Q: What does phonons alone in PBEsol, at 300 K, with spin-orbit coupling give for tetragonal IrRa₂H₄ (I4/mmm, no. 139)?
A: The resistivity due to phonon scattering at 300 K, calculated with spin-orbit interaction is 16.96 μΩ cm and the electron MFP at 300 K, SOC included is 19.3 nm.

Task: estimate the phonons alone in PBEsol, at 300 K, with spin-orbit coupling result for LiPt2Be (Fm-3m).
Answer: resistivity due to phonon scattering at 300 K, calculated with spin-orbit interaction 2.98 μΩ cm and electron MFP at 300 K, SOC included 35.3 nm